PBE gives an Au2LaBa(211) slab (Fm-3m) a surface energy σ of 0.54 J m-2.

PBE predicts that a NiAs-type platinum monobismuthide(20-21) slab has a surface energy σ of 0.71 J m-2.

PBE predicts that a PtLaGe(110) slab (I4_1md) has a surface energy σ of 0.95 J m-2.

r²SCAN+rVV10 gives the (111) surface of YbScAu2 (Fm-3m) a surface energy σ of 1.38 J m-2.

r2SCAN predicts that a BiPdAc(10-12) slab (P6_3/mmc) has a surface energy σ of 0.72 J m-2.

r2SCAN gives a NiZrSi(201) slab (Pnma) (no spin) a surface energy σ of 2.33 J m-2.

r²SCAN+rVV10 gives a SnAlBaH(0001) slab (P3m1) (remark: may be polar) a surface energy σ of 0.96 J m-2.

PBE gives a Ru2Sc4CsTe2(001) slab (P4/mmm) (another cut) a surface energy σ of 0.38 J m-2.

r2SCAN predicts that a zeta-Fe2N-type ditungsten carbide(121) slab has a surface energy σ of 2.87 J m-2.

PBE gives the (101) surface of PtGe2 (platinum digermanide) (Pnnm) a surface energy σ of 0.70 J m-2.

r²SCAN+rVV10 predicts that a ZrSeS(001) slab (P2/m) has a surface energy σ of 0.35 J m-2.

r²SCAN+rVV10 gives the (100) surface of scotlandite (lead sulfite) a surface energy σ of 0.53 J m-2.

PBE gives a PbY3(111) slab (Pm-3m) a surface energy σ of 0.84 J m-2.

r²SCAN+rVV10 predicts that an OsLa2Li(100) slab (Fm-3m) (another cut) has a surface energy σ of 1.07 J m-2.

r2SCAN gives a Be2SrSi2O7(110) slab (Pmn2_1) a surface energy σ of 0.99 J m-2.

PBE predicts that an Os3Ce(221) slab (Pm-3m) has a surface energy σ of 0.99 J m-2.

r2SCAN predicts that the (001) surface of HfCuSiAs (P4/nmm) has a surface energy σ of 1.45 J m-2.

r2SCAN predicts that an InLaSi(105) slab (Imma) has a surface energy σ of 0.82 J m-2.

r2SCAN predicts that a NiLa4N(010) slab (Cmcm) (no spin) has a surface energy σ of 0.34 J m-2.

r2SCAN gives a ZnNi2Mg3Ac3(10-11) slab (P-62m) (no spin) a surface energy σ of 0.85 J m-2.

PBE gives a CuAl2-type RhZr2(211) slab a surface energy σ of 1.60 J m-2.

r²SCAN+rVV10 predicts that an antifluorite rubidium oxide(111) slab has a surface energy σ of 0.27 J m-2.

PBE predicts that a Pt4BaRb(110) slab (F-43m) has a surface energy σ of 0.81 J m-2.

r2SCAN gives a KP4N7(101) slab (Pmn2_1) a surface energy σ of 1.32 J m-2.